Formula & Space group & Functional & Remark & Result & lab value \\
\hline
manganese orthosilicate & Fd3̄m, #227 & PBE & - & largest atomic moment 4.03 μB; magnetisation 0.00 T; lead of parallel spins over the best other order -160 meV per magnetic atom & Mn2SiO4 (tephroite, Pnma): ordered moment = 4.33 μB (single crystal, for Mn, 20 K, M2 site, antiferromagnetic component, in applied magnetic field, polarized neutron diffraction) \\
CsCaCeF6 & F-43m & r²SCAN+U & the magnetic order is undecided & largest atomic moment 0.94 μB; magnetisation 0.06 T; lead of parallel spins over the best other order 0.0 meV per magnetic atom & - \\
MnNi₄Ge & C2/m, #12 & r²SCAN+rVV10 & - & largest atomic moment 3.43 μB; magnetisation 0.00 T; size of the spin polarisation at Fermi level 0.0 %; lead of parallel spins over the best other order -51.5 meV per magnetic atom & - \\
EuAlO2F & P4/mmm & r2SCAN & - & largest atomic moment 6.83 μB; magnetisation 1.49 T; lead of parallel spins over the best other order 7 meV per magnetic atom & - \\
Fe₂Si₂O₅(OH)₄ & P1, #1 & r²SCAN+U & - & largest atomic moment 4.03 μB; magnetisation 0.00 T; lead of parallel spins over the best other order -5 meV per magnetic atom & - \\
Mn₂SbTe & I4̄2d, #122 & r2SCAN & - & largest atomic moment 4.31 μB; magnetisation 0.85 T; size of the spin polarisation at Fermi level 100 %; lead of parallel spins over the best other order 56.9 meV per magnetic atom & - \\
NaFe₂F₆ & C2, #5 & r²SCAN+U & the magnetic order is undecided & largest atomic moment 4.09 μB; magnetisation 0.46 T; lead of parallel spins over the best other order -14 meV per magnetic atom & - \\
BeMnAlO₄ & P2₁2₁2₁, #19 & r²SCAN+U & - & largest atomic moment 3.31 μB; magnetisation 0.00 T; lead of parallel spins over the best other order -2 meV per magnetic atom & - \\
RbNaFe2O4 & Pc & PBE & - & largest atomic moment 3.19 μB; magnetisation 0.00 T; lead of parallel spins over the best other order -652 meV per magnetic atom & - \\
Mn3MoN4 & P-43m & r2SCAN & - & largest atomic moment 3.66 μB; magnetisation 0.00 T; lead of parallel spins over the best other order -393.1 meV per magnetic atom & - \\
LiFeO2 & Pna21 & r²SCAN+U & - & largest atomic moment 3.71 μB; magnetisation 0.00 T; lead of parallel spins over the best other order -252 meV per magnetic atom & LiFeO2 (tetragonal, I41/amd): ordered moment = 4.5 μB (for Fe, 77 K) \\
Ba₄Cu₂Fe₂O₉ & C2, #5 & r2SCAN & - & largest atomic moment 3.43 μB; magnetisation 0.00 T; lead of parallel spins over the best other order -364.6 meV per magnetic atom & - \\
Ni2ScRuO6 & R3 & r²SCAN+U & - & largest atomic moment 1.65 μB; lead of parallel spins over the best other order -89 meV per magnetic atom & - \\
RbYCo₂O₅ & P4/mmm, #123 & r²SCAN+U+rVV10 & - & largest atomic moment 2.78 μB; magnetisation 0.00 T; lead of parallel spins over the best other order -160.7 meV per magnetic atom & - \\
GdAuAl & P6̄2m, #189 & r2SCAN & - & largest atomic moment 7.16 μB; magnetisation 1.38 T; size of the spin polarisation at Fermi level 16 %; lead of parallel spins over the best other order 12 meV per magnetic atom & - \\
CsFe2AsO3(AsO4) & P1 & r²SCAN+U & - & largest atomic moment 3.76 μB; magnetisation 0.00 T; lead of parallel spins over the best other order -7 meV per magnetic atom & - \\